1. adsorbate-free Mo(110), surface Mo atom (bonded to H and 10 Mo; level with the adsorbate-free surface's top heavy atom; one of 2 alike) beside the adsorbed product of the step Et* → CH2=CH2* + H* (earlier: Et is adsorbed alone), areal coverage of 0.89 per square nanometer: PBEsol ΔSCF on r2SCAN+rVV10 geometries (remark: the product may have lower forms) Mo 3d5/2 core-level binding energy (CLBE, Fermi-level reference, aligned to one measured peak) 227.71 eV, molybdenum 3d5/2 core-electron binding energy shift (ΔCEBE) from the same level in the substrate -0.19 eV